| compound | space group | functional | result |
|---|---|---|---|
| Li$_{5}$Pt$_{2}$Si | P$\bar{4}$m2, #115 | r2SCAN | interband ε2 (0.5 eV) 93; interband ε2 (0.75 eV) 52; interband ε2 (1 eV) 33; interband ε2 (1.25 eV) 24; interband ε2 (1.5 eV) 24; interband ε2 (2 eV) 11 |
| Y$_{4}$MgZn$_{2}$Ga | R$\bar{3}$m, #166 | r2SCAN | interband ε2 (3 eV) 13; interband ε2 (5 eV) 5.2 |
| Ba3Au2Ga2 | Immm | r2SCAN | interband ε2 (3 eV) 4.7; interband ε2 (5 eV) 6.4 |
| Cu$_{3}$AuGe | Cmcm, #63 | r2SCAN | interband ε2 (3 eV) 12; interband ε2 (5 eV) 6.6 |